Computed values

WC gives the (110) surface of TaTiSi₄ (space group No. 12) (3.4 Å film) a computed band gap of 0.00 eV.